Simulation summary

hexagonal Ga2S3, point defect B_{Ga} (site 2 of 2), 1 of 12 replaced | HSE06 | length of lattice vector a: 6.434 Å | lattice constant c: 17.97 Å | average distance from the impurity site to the 4 nearest atoms: 1.957 Å | per-atom volume change ΔV/V0: -3.719 %
rhombohedral RbScS2(11-20) slab [R-3m, No. 166], 5.7 Å thick | HSE06 | average nearest-neighbour interatomic distance: 2.692 Å | extent of the slab's atomic coordinates along the surface normal: 4.888 Å | minimum nearest-neighbour distance: 2.412 Å